First-principles data

We ran LAK ΔSCF on r²SCAN geometries on an O atom (neighbours Ga at 1.82 Å (which has 4 O), Ga at 1.84 Å (4 O), Zn at 2.09 Å (5 O)) in amorphous indium gallium zinc oxide with an atomic ratio of In:Ga:Zn = 2:3:1 (pristine structure from quench run 5) (remark: not checked against measurements; a learned potential made the glass) and found that its O 1s core-level binding energy shift relative to the O average in the defect-free film is 0.12 eV. We ran r²SCAN ΔSCF on HSE06 geometries on an O atom (bonded to 1 Si at 1.64 Å, 1 Hf at 2.21 Å and 1 Zr at 2.21 Å; 4.5 Å from the defect's centre; 0.9 Å into the amorphous Hf0.5Zr0.5O2 from the interface) at an O vacancy (charge 0; 3.1 Å into the amorphous SiO2 from the interface) in a stack of bilayer of a-Hf0.5Zr0.5O2 on top of a-SiO2 (remark: atoms' shifts narrowly missed their lab check; one small model of the interface) and found that its O 1s core-level shift (CLS) referenced to the same atom in the defect-free cell is -0.02 eV. When an O atom (bonded to H and C; donating an H bond to O) of intact adsorbed acetylacetone (enol) on uncovered (111) face of palladium (areal coverage of 0.95 per square nanometer) is calculated with PBEsol ΔSCF on r²SCAN+rVV10 geometries (remark: not checked against measurements), the core-level O 1s binding-energy shift (relative to O bonded to H and C in gaseous Hacac, after adding the adsorbate-free surface's work function) is -1.19 eV. We ran r²SCAN ΔSCF on an O atom (neighbours Ga at 1.97 Å (which has 6 O), In at 2.14 Å (6 O), In at 2.23 Å (6 O), In at 2.47 Å (5 O); 3.54 Å from the defect) at an O vacancy holding one H (charge -1; as H on metal; the missing O was bonded to 3 In and 1 Ga; nearest metals Ga at 1.7 Å, In at 2.0 Å, In at 2.4 Å, In at 2.7 Å and In at 2.9 Å) in amorphous In-Ga-O with In:Ga = 1:1 (remark: not checked against measurements; a learned potential made the glass; the structure isn't a minimum in HSE06; it may ionize in a larger cell; metals trap two of the electrons, and in HSE06 such forms are almost never as stable as charge +1; without the cell's charged background, about 0.2 eV higher per unit of positive charge) and found that its O 1s core-level binding energy shift relative to the O average in the defect-free film is -0.93 eV. When an O atom (neighbours Ga at 1.85 Å (which has 4 O), Zn at 1.96 Å (4 O), In at 2.17 Å (6 O), In at 2.43 Å (4 O); 3.01 Å from the defect) at an O vacancy with one H 2.5 Å away (charge -1; as H on metal; the missing O was bonded to 3 In and 1 Ga; the metals nearest to the vacant site are Ga at 1.6 Å, In at 2.1 Å, In at 2.2 Å, In at 2.4 Å and In at 3.6 Å) in amorphous indium gallium zinc oxide with an atomic ratio of In:Ga:Zn = 10:1:1 is calculated with r²SCAN ΔSCF (remark: not checked against measurements; a learned potential made the glass; the structure isn't a minimum in HSE06; metals trap two of the electrons, and in HSE06 such forms are almost never as stable as charge +1; without the cell's charged background, about 0.2 eV higher per unit of positive charge), the O 1s core-level binding energy shift relative to the O average in the defect-free film is 0.23 eV. We ran r²SCAN ΔSCF on r²SCAN+rVV10 geometries on an O atom (bonded to H and C, and to Ta of the surface) of intact adsorbed MeOH on amorphous Ta2O5 surface with OH at an areal density of 4.7 nm⁻² (areal coverage of 0.79 per square nanometer) (remark: not checked against measurements; one small patch, and a learned potential made the glass; the surface is metastable, as it has a lower form) and found that its O 1s XPS chemical shift referenced to gaseous methanol (O bonded to H and C) is -0.30 eV, its initial-state part of the O 1s shift (relative to O bonded to H and C in gaseous MeOH) is 1.61 eV and its final-state (screening) part of the O 1s shift (relative to O bonded to H and C in gaseous MeOH) is -1.91 eV. When an O atom (bonded to C) of intact adsorbed CO on bare Ge(100), with buckled dimers (p(2×2)) (coverage 0.78 per nm²) is calculated with r²SCAN ΔSCF on r²SCAN+rVV10 geometries (remark: not checked against measurements; less sure, as electrons probably drifted into a level that the hole pulls down), the EB(O 1s) − EB(O 1s, O bonded to C in CO gas) is -4.35 eV and the final-state effect on the O 1s core-electron binding energy shift from O bonded to C in gaseous CO is -5.09 eV. We ran HSE06 ΔSCF on r²SCAN geometries on substitutional Al on the La site neighboring the H interstitial in hexagonal lanthanum sesquioxide (P-3m1) (charge +1, atom: O with 5 La at 2.42 to 2.80 Å, 3.6 Å from the defect) (remark: such values missed their lab check) and found that its O 1s binding energy shift with respect to the corresponding site in the pristine bulk is -0.16 eV and its O 1s core-level binding energy shift relative to the average over O sites in the perfect crystal is -0.42 eV. When an O atom (bonded to 2 Ge at 1.74 to 1.76 Å with an angle of 128°; 4.2 Å from the defect's centre; at the interface) at a Ge dangling bond (backed by three Ge) (charge 0; spin moment 1 μB; 1.4 Å into the Ge from the interface) in a stack of GeO2/Ge(001) is calculated with HSE06 ΔSCF (remark: atoms' shifts narrowly missed their lab check; one small model of the interface; the mean of any spin-split line), the ΔBE(O 1s) vs. the interior mean of defect-free amorphous GeO2 is -0.73 eV. When an O atom (neighbours Ga at 1.87 Å (which has 4 O), Ga at 1.88 Å (5 O), Ga at 1.90 Å (3 O); 2.64 Å from the defect) at interstitial H (charge -1; as H on metal; nearest metals Ga at 1.5 Å, Ga at 3.0 Å, Ga at 3.0 Å, Ga at 3.2 Å and Ga at 3.3 Å) in amorphous In-Ga oxide (In:Ga = 1:5) is calculated with LAK ΔSCF on r²SCAN geometries (remark: not checked against measurements; a learned potential made the glass; usually not the lowest form at this charge; without the cell's charged background, about 0.2 eV higher per unit of positive charge), the O 1s core-level binding energy shift relative to the O average in the defect-free film is 0.08 eV. When an O atom (neighbours Ga at 1.91 Å (which has 4 O), Zn at 2.02 Å (4 O), In at 2.16 Å (6 O), In at 2.37 Å (6 O)) in amorphous In-Ga-Zn oxide (In:Ga:Zn = 3:2:1) (defect-free, quenched sample 7) is calculated with r²SCAN ΔSCF (remark: not checked against measurements; a learned potential made the glass), the O 1s core-level binding energy shift relative to the O average in the defect-free film is 0.47 eV. We ran PBEsol ΔSCF on HSE06+D3(BJ) geometries on an O atom (bonded to 3 Hf at 1.97 to 2.07 Å; 2.5 Å from the defect's centre; 6.5 Å into the amorphous HfO2 from the other interface) at an O vacancy (charge 0; 5.1 Å into the amorphous HfO2 from the interface) in a stack of 1L MoS2 covered by amorphous HfO2 (remark: atoms' shifts narrowly missed their lab check; one small model of the interface) and found that its ΔBE(O 1s) vs. the interior mean of defect-free amorphous HfO2 is 0.16 eV, its initial-state component of the O 1s binding-energy shift, referenced to the average peak position inside the pristine a-HfO2 is 0.14 eV and its total minus initial-state O 1s BE shift, both measured from the mean line inside the amorphous HfO2 with the defect absent is 0.02 eV. We ran PBEsol ΔSCF on r²SCAN+rVV10 geometries on an O atom (in OH; bonded to H, and to C of the surface; donating an H bond to O) of reacted atomic O (turned into OH (with H from the slab, on C)) on α-cristobalite SiO2(101) surface with 4.9 OCH3 groups per nm² (areal coverage of 0.61 per square nanometer) (remark: not checked against measurements; other products may be lower) and found that its O 1s CLS relative to O coordinated to 2 H in an isolated H2O molecule is -2.65 eV. When an O atom (of a hydroxyl; neighbours Zn at 2.04 Å (which has 4 O), Ga at 2.15 Å (5 O), In at 2.31 Å (5 O); H at 0.967 Å; 0.97 Å from the defect) at interstitial H (charge -1; as a hydroxyl; nearest metals Zn at 2.5 Å, Zn at 2.6 Å, Ga at 2.7 Å, In at 2.7 Å and In at 2.8 Å) in amorphous indium gallium zinc oxide with an atomic ratio of In:Ga:Zn = 5:1:6 is calculated with HSE06 ΔSCF on r²SCAN geometries (remark: a learned potential made the glass; it may ionize in a larger cell; metals trap two of the electrons, and in HSE06 such forms are almost never as stable as charge +1; includes a lasting rearrangement of the glass; without the cell's charged background, about 0.2 eV higher per unit of positive charge), the O 1s core-level binding energy shift relative to the O average in the defect-free film is 1.56 eV. We ran HSE06 ΔSCF on r²SCAN geometries on an O atom (of a hydroxyl; neighbours In at 2.19 Å (which has 6 O), In at 2.34 Å (6 O), In at 2.49 Å (6 O); H at 0.979 Å; 0.98 Å from the defect) at interstitial H (charge +1; as a hydroxyl; nearest metals In at 2.5 Å, In at 2.7 Å, In at 2.7 Å, In at 2.8 Å and In at 2.9 Å) in amorphous In-Ga-O with In:Ga = 2:1 (remark: a learned potential made the glass; without the cell's charged background, about 0.2 eV higher per unit of positive charge) and found that its O 1s core-level binding energy shift relative to the O average in the defect-free film is 1.20 eV. When an O atom (bonded to 2 Si at 1.61 to 1.65 Å with an angle of 162°; 4.6 Å from the defect's centre; 0.6 Å into the amorphous SiO2 from the interface) at a Si vacancy with added H (charge +1; 3.1 Å into the Si from the interface) in a stack of Si(001) with an overlayer of SiO2 (model 3) is calculated with PBEsol ΔSCF on HSE06 geometries (remark: atoms' shifts narrowly missed their lab check; one small model of the interface; atoms move off their sites), the O 1s core-level shift (CLS) referenced to the same atom in the defect-free cell is 0.91 eV, the initial-state term of ΔEB(O 1s) relative to the same atom in the defect-free model is 0.84 eV and the core-hole screening contribution to the O 1s shift with respect to the same atom in the absence of the defect is 0.07 eV.